W₆SnPb (space group #200) was studied in PBEsol, where its calculated E_gap equals 0.00 eV. Within DSH, C₆H₅BrN₂ (space group #2) is found to have a calculated E_gap of 4.61 eV. Within PET-OMat-S (machine-learned potential), Cs₂SrClI₃ (space group #71) (in the Cs₂CaClI₃ lattice) is found to have a VRH shear modulus G of 5.36 GPa, a Young's modulus E in the Hill approximation of 14.53 GPa, a polycrystalline Poisson's ratio ν (Hill average) of 0.356, a longitudinal sound velocity v_l (polycrystalline) of 2.512 km/s, a S-wave velocity of the polycrystalline material of 1.187 km/s and a Θ_D (elastic) of 109.4 K. Sr₂MnWO₆ (space group #14) (ε_biax = +2.4% in the (100) plane, all other strains zero) was studied in PBEsol (remark: not the ground state), where its net magnetic moment μ equals 0.50 μ_B/atom. Within r2SCAN, CrRuIrGa (space group #160) (uniaxial [11̄00] strain of +1%) is found to have a net magnetic moment μ of 0.00 μ_B/atom. Within rVV10, C₁₁H₂₀N₂Te₃ (space group #1) is found to have a volume of 11.7 Å^3/atom. Within PBEsol, K₄Sn₄As₂SbP (space group #8) (in the K₄Pb₄As₂SbP lattice) is found to have a conduction-band effective mass of 0.53 m_0. TiVSn₂S₈ (space group #10) was studied in r²SCAN+D3(BJ), where its N(E) within ~0.4 eV of E_F equals 0.272 states/eV per atom, its spin polarization ratio near the Fermi energy equals 58.81 % and its maximum spin magnetic moment on a single atom equals 1.130 μB.